{"formula": "Mn₂(CO₃)₃", "sg": "P1̄", "xc": "r2SCAN+U", "largest spin moment within a sphere [μB]": 3.38}